First-principles data

With r²SCAN+rVV10, we obtain for tetragonal CaNbP (P4/nmm) a density of electronic states g(E) within roughly 0.2 eV on either side of the Fermi level of 0.727 states/eV per atom.
Calculations on tetragonal Y2LaInO (P4/mmm) with DFT-LDA yield a density of electronic states g(E) within roughly 0.2 eV on either side of the Fermi level of 0.560 states/eV per atom.
Calculations on ScTe (P63/mmc) (+1.6% biaxial strain in the (0001) plane) with r²SCAN+SOC yield a density of electronic states g(E) within roughly 0.2 eV on either side of the Fermi level of 0.605 states/eV per atom, a strain energy of 3.475 meV atom⁻¹ and an average in-plane normal stress (+ tensile, − compressive) of 1.374 GPa.
With vdW-DF2, we obtain for Sc2AuGa3 (P3m1) a density of electronic states g(E) within roughly 0.2 eV on either side of the Fermi level of 0.269 states/eV per atom.
Calculations on tetragonal MoPdNi2Ge2 (P4mm) (-1.5% uniaxial strain along [001]) with DFT (PBEsol) yield a density of electronic states g(E) within roughly 0.2 eV on either side of the Fermi level of 0.828 states/eV per atom, a strain energy of 1.709 meV atom⁻¹ and a uniaxial normal stress (compression negative) of -2.737 GPa.
With HSE06 hybrid DFT, we obtain for tetragonal Ti4PdHg (P4/mmm) (on the lattice of Zr4PdHg) a density of electronic states g(E) within roughly 0.2 eV on either side of the Fermi level of 0.645 states/eV per atom.
With SCAN+rVV10, we obtain for CdI2-type TiTe2 (+4.5% shear strain between [1-100] and [11-20]) a density of electronic states g(E) within roughly 0.2 eV on either side of the Fermi level of 0.433 states/eV per atom, an average Fermi velocity of 4.122 10⁵ m/s, a strain energy of 4.292 meV atom⁻¹ and a tangential stress of 1.278 GPa.
With optB88-vdW, we obtain for La2HfZrGe2 (Immm) a density of electronic states g(E) within roughly 0.2 eV on either side of the Fermi level of 1.396 states/eV per atom.
Calculations on tetragonal RuNiCuAl2 (I4mm) (-1.2% uniaxial strain along [110]) with AM05 yield a density of electronic states g(E) within roughly 0.2 eV on either side of the Fermi level of 0.434 states/eV per atom.
With DFT-LDA, we obtain for tetragonal La3AuGa2 (P4/mmm) (-2.25% biaxial strain in the (001) plane, other dimensions held) a density of electronic states g(E) within roughly 0.2 eV on either side of the Fermi level of 0.777 states/eV per atom, a strain energy of 12.80 meV atom⁻¹ and an average in-plane normal stress (+ tensile, − compressive) of -3.684 GPa.
With rSCAN, we obtain for monoclinic ordered Zr0.5Ti0.5NbN (Pm) (on the lattice of ZrTiMo2N2) a density of electronic states g(E) within roughly 0.2 eV on either side of the Fermi level of 0.354 states/eV per atom.
Calculations on hexagonal PdAg (P-6m2) with DFT (PBEsol) yield a density of electronic states g(E) within roughly 0.2 eV on either side of the Fermi level of 0.473 states/eV per atom, an average Fermi velocity of 6.797 10⁵ m/s, a Drude plasma energy ħω_p averaged over directions of 6.445 eV, an in-plane Drude plasma frequency of 6.693 eV, an intraband plasma frequency ωp (E ∥ c) of 5.918 eV and an orientationally averaged ρλ figure of merit of 8.740 10⁻¹⁶ Ω m².